First-principles data

[rev-vdW-DF2] the reaction CCHCHC(C)C* → CCHCHCC* + C* on Ru(10-15): C-C distance in the transition state (breaking bond) = 2.00 Å, magnitude of the transition state's imaginary frequency (rigid slab) = 440 cm-1, net Bader charge on the adsorbate in the transition state = -1.76 e, zero-point correction to the forward barrier = -0.06 eV